* clean (110) facet of Mo, MoO2Cl2 adsorbed on a full inhibitor layer of iodoethane (bound by EtI → C2H5* + I*; 2.6 per nm²), less one molecule per cell,, in-plane cell area 1.54 nm²: r²SCAN+rVV10 closest O···Mo contact, O of the molecule to Mo of the surface 2.03 Å, smallest adsorbate–substrate Mo–Mo separation 2.57 Å, elevation of the precursor's Mo above the highest non-hydrogen atom of the undisturbed layer -0.3 Å, sum of the Bader net atomic charges over the adsorbed molecule -1.59 e